Calculated properties

Calculations on Sc4CBi2N (space group P-3m1, trigonal) with r²SCAN yield a mean Bader basin volume (Sc) of 11.1 Å³, a mean Bader basin volume (C) of 18.8 Å³, a mean Bader basin volume (Bi) of 33.3 Å³ and a mean Bader basin volume (N) of 16.4 Å³.

Calculations on C6H7N5O4S (space group P-1, triclinic) with r2SCAN+rVV10 yield a mean Bader basin volume (C) of 9.5 Å³, a mean Bader basin volume (H) of 3.9 Å³, a mean Bader basin volume (O) of 17.0 Å³, a mean Bader basin volume (N) of 13.3 Å³ and a mean Bader basin volume (S) of 3.6 Å³.

Calculations on C8H12ClN3O3S (space group P21) with r2SCAN+rVV10 yield a mean Bader basin volume (C) of 7.4 Å³, a mean Bader basin volume (H) of 4.7 Å³, a mean Bader basin volume (O) of 15.3 Å³, a mean Bader basin volume (N) of 13.6 Å³, a mean Bader basin volume (S) of 27.7 Å³ and a mean Bader basin volume (Cl) of 33.5 Å³.

With r²SCAN, we obtain for NbW2Mo (space group Immm) a mean Bader basin volume (Nb) of 13.9 Å³, a mean Bader basin volume (W) of 17.6 Å³ and a mean Bader basin volume (Mo) of 16.1 Å³.